Calculated properties

HSE06 run on 4H-ZnS, In_{Zn} (site 1 of 2), 1/16 substitution finished: theoretical largest gap near EF = 2.313 eV, theoretical energy of the lowest unoccupied state relative to the highest occupied state = 0.000 eV [observed: undoped ZnS (4H, P63mc): band gap = 3.85 eV]
HSE06@PBE run on GaBP2 (P3m1), (11-20)-oriented surface, film 3.5 angstroms in thickness finished: conduction band minimum below the vacuum level = 4.04 eV
r²SCAN run on AgCu (P4/nmm), Cd_{Cu}, with 25% cadmium finished: density of states within about 0.4 eV of the Fermi energy = 0.269 states/eV per atom
PBEsol run on B3 AlSb finished: cell length a = 6.156 angstrom [observed: a = 6.1 Å (zinc blende)]
r2SCAN+rVV10 run on NiSi (Pmmn), (100) surface, 17.7 Å film finished: density of states within about 0.2 eV of the Fermi energy = 0.285 states/eV per atom
rev-vdW-DF2 run on 2H-WTe2 (P6_3/mmc), nanosheet, 3-layer stack finished: mean NN distance = 2.736 angstrom, vertical distance between the top and bottom atoms = 17.73 angstrom
LDA run on 3R-MoTe2 (R3m), sheet, 1 layer finished: ionization potential (IP) = 5.15 eV [observed: MoTe2 (P63/mmc): ionisation energy = 4.9 eV ((0001) face, photoemission)]
r2SCAN+rVV10 run on YScTa2O8 (P2), Zr substituting for Sc, 1 in 4 (remark: doubtful: it includes the strain energy of another functional's geometry) finished: substitutional energy = 1.85 eV
PBE run on zincblende InBi, (110)-oriented surface, film 4.8 angstroms in thickness finished: mean NN distance = 2.931 angstrom, geometric slab thickness excluding atomic radii = 3.114 angstrom, minimum interatomic distance = 2.931 angstrom
PBEsol run on NiAsP (Pca2_1) finished: lowest ω_opt(Γ) (< 0 if imaginary) = 125.9 1/cm
LDA run on Au, slab model of the (111) surface, thickness of about 7 Å, with substitution of the outermost Au by Ni finished: net spin moment = 0.43 μB/atom
PBEsol run on Hf2ZrTi3C2N4 (Amm2) (remark: doubtful: it includes the strain energy of another functional's geometry) finished: mixing energy relative to HfZr2CN2 and HfTi2CN2 in the I4mm structure = 38.45 meV/atom
PBEsol run on TaNbS2Se2, Va_{Ta}^{×} in a sheet, periodic cell with 36 atoms finished: E_vac − EF = 5.16 eV
WC run on SnP (I4mm), (110) surface, 13.5 Å film (remark: doubtful) finished: density of states within about 0.2 eV of the Fermi energy = 0.417 states/eV per atom
HSEsol run on B2NP (R3m), (11-20)-oriented surface, film 8.7 angstroms in thickness finished: ionization potential (IP) = 5.33 eV
PBEsol run on Ru2RhNiAl4 (R-3m), Rh_{Ru}^{×}, periodic cell with 32 atoms finished: density of states within about 0.4 eV of the Fermi energy = 0.231 states/eV per atom
PBE run on CoAl, slab model of the (100) surface, roughly 8 angstroms thick, using the ordered phase's crystallographic axes, outermost aluminum atoms replaced by silicon finished: E_vac − EF = 4.46 eV
r²SCAN run on wurtzite GaP (P63mc), (11-20) surface, 7.6 Å film finished: ionization potential (IP) = 5.81 eV [observed: GaP (F-43m): ionisation energy = 6.01 eV]
HSE06@PBE run on chalcopyrite-type ZnGeP2, (110)-oriented surface, film 5.8 angstroms in thickness finished: ionization potential (IP) = 5.88 eV
PBEsol run on Hf2GeSiO8 (I-4) finished: theoretical band gap = 4.52 eV
PBE run on CoNi2Si6 (P-3m1), (11-20)-oriented surface, film 7.6 angstroms in thickness finished: E_vac − EF = 4.86 eV
LDA run on Si2GeSn (P3m1), (11-20) surface, 6.1 Å film, hydrogen-capped finished: ionization potential (IP) = 5.18 eV
PBE run on ZnAl6 (R-3m), Si_{Al} (site 1 of 3), 1/24 substitution finished: density of states within about 0.4 eV of the Fermi energy = 0.363 states/eV per atom
PBEsol run on HfPtGe2 (Pmn2_1), (100)-oriented surface, film 5.7 angstroms in thickness (remark: doubtful) finished: density of states within about 0.2 eV of the Fermi energy = 0.308 states/eV per atom